Computed values

LiBaGaP2 in C2/m, (100) surface, 10.8 Å film; HSE; EA 2.47 eV
V4SnC2Se in P-6m2, B(C) defect, 1 in 8; GGA-PBEsol; density of states N(E) averaged over approximately EF ± 0.4 eV 0.723 states/eV per atom
Sn4Se3S2 in Cm; revTPSS (remark: doubtful: it includes the strain energy of another functional's geometry); energy of mixing ΔE_mix (reference states: Sn4S5 and Sn4Se5, both in space group I4/m) 4.011 meV/atom
V4WRu intermetallic in Cmmm, (100) slab, 10.5 Å film; HSE (remark: doubtful: it includes the strain energy of another functional's geometry); surface energy σ 3.28 J m-2
Y4NbN5 in I4, (110) surface, 10.6 Å film; r²SCAN; surface energy σ 1.83 J m-2
MnTe2S6 in C2/m, atomically thin sheet, 1 layer; rVV10 (remark: doubtful: the gap is so narrow that the bands may be inverted); hole effective mass (harmonic mean over directions) 0.747 m0
BaTiBi3 intermetallic in P63/mmc, Rb(Ba) defect, 1 in 6; HSE (remark: doubtful: it includes the strain energy of another functional's geometry); substitutional energy 1.66 eV
Sc3Ir2Cu in P4/mmm, (110) surface, 4.4 Å film; BEEF-vdW; work function φ 3.72 eV
RhNiCu6 in P4/mmm, neutral H interstitial, 32-atom cell; r2SCAN+SOC; density of states N(E) averaged over approximately EF ± 0.4 eV 0.693 states/eV per atom
Mg2Fe3Sn in R-3m; GGA-PBEsol; density of states N(E) averaged over approximately EF ± 0.4 eV 0.879 states/eV per atom; spin polarization near EF -47.50 %; maximum spin magnetic moment on a single atom 2.128 μB
BaRhAg2In4 intermetallic in R-3m, (11-20) slab, 9.2 Å film; r²SCAN; avg. NN distance rNN 2.864 Å; slab thickness d between the centres of the outermost atoms 7.604 Å; closest atom–atom distance 2.681 Å
cesium gold bromide Cs4AuBr3 in Cmmm, Se(Br) defect (site 1 of 2), 1 in 12; GGA-PBEsol; theoretical largest gap near EF 2.943 eV; theoretical HOMO-LUMO energy gap ΔEHL 0.000 eV